Si, Cu–Zn complex (Cu_i–Zn_Si), charge +1, spin 1, about C3v symmetry, nucleus: Si with 4 Si at 2.35 to 2.37 Å, 2.35 Å from the atom with the most spin, mean of 6 alike by DFT-HSE06 (remark: the ground state is unsure; probably depends on the cell's size) -> net spin on the atom (in its Voronoi cell) 0.031 electrons, net p spin on the atom (in its PAW sphere) 0.011 electrons, net d spin on the atom (in its PAW sphere) 0.003 electrons